Computed values

compound  space group  case  functional  result
PbSiGe₂ (112̄0)  No. 156  slab thickness = 8.5 Å  r²SCAN+SOC  work function Φ 4.31 eV
C15 Al₂Sr  -  barium incorporated on the strontium sublattice, doped with 25% barium  PW91  density of states within about 0.4 eV of the Fermi energy 0.516 states/eV per atom
Ge₂Sb₂Se₅  No. 164  nanosheet, 1-layer slab  HSE06@PBE  electron affinity χ 4.54 eV
FeSb (112̄0)  No. 194  slab thickness = 4.0 Å  PBEsol  density of states within about 0.2 eV of the Fermi energy 1.426 states/eV per atom; spin polarization P close to the Fermi level -61.50 %; largest single-site spin moment (m_max) 2.204 μB